1. C10H6B2F4N4 [C2/m], at 6 GPa: LDA calculated bandgap 3.36 eV
2. Al7InP8 [P-3m1]: HSE06 calculated bandgap 0.00 eV
3. VCr2MgB4 [Pmmm]: r2SCAN calculated bandgap 0.00 eV
4. karrooite (MgTi2O5) [Cmcm]: HSE06 calculated bandgap 4.42 eV [lab value: band gap 3.6 eV (298 K)]
5. B7N3As2Sb2 [R3m]: r2SCAN calculated bandgap 0.00 eV
6. Nb4Mo3Ni2 [P-3m1], -1.5% [1-100] uniaxial strain: optB86b-vdW calculated bandgap 0.00 eV
7. Ta4Fe2NiPtSn4 [I-4]: rSCAN calculated bandgap 0.68 eV
8. Mg2CdZnO4 [Pm], +1.6% uniaxial strain along [100]: WC calculated bandgap 1.37 eV
9. Ga7P4As3 [R3m], in the unit cell of In7P4As3: PBE0-1/3 calculated bandgap 0.96 eV
10. Ca3HfTiO7 [I4mm]: GW (G0W0@HSE06) calculated bandgap 3.90 eV
11. thallium oxychloride (TlOCl) [Pmmn]: r²SCAN+D3(BJ) calculated bandgap 1.06 eV
12. Sr3Zn [P4/mmm], (001) in-plane biaxial strain of +2%: HSE06 calculated bandgap 0.00 eV
13. Mg3Zr4Al [P4/mmm]: r2SCAN calculated bandgap 0.00 eV
14. C4H10F4PbS2 [P21/c]: r²SCAN+D3(BJ) calculated bandgap 2.95 eV
15. CoSnO3 [R-3]: HSEsol calculated bandgap 2.54 eV
16. geikielite (magnesium titanate), -1.5% [0001] uniaxial strain: HSE06 calculated bandgap 5.35 eV [lab value: unstrained MgTiO3 (R-3): band gap 3.7 eV (298 K)]
17. Pb5CdSe3Te3 [P3m1]: HSE06 calculated bandgap 0.99 eV
18. Bi2Se [P-3m1]: r2SCAN calculated bandgap 0.00 eV
19. Pt4SeS5Te2 [P1]: HSE06+D3(BJ) calculated bandgap 0.00 eV
20. C3H5AuClN [P21/m]: evGW0@r²SCAN calculated bandgap 6.08 eV
21. Ca2GeSb2 [Cmc21]: rSCAN calculated bandgap 0.31 eV
22. krypton (Kr) [Fm-3m], at 4 GPa: LDA calculated bandgap 7.19 eV [lab value: Kr (solid, Fm-3m) at ambient pressure: band gap 11.61 eV]
23. RhCoRu2Ni2 [Cm], at 8 GPa: HSE06 calculated bandgap 0.00 eV
24. W18O49 [P2/m]: HSE06 calculated bandgap 0.00 eV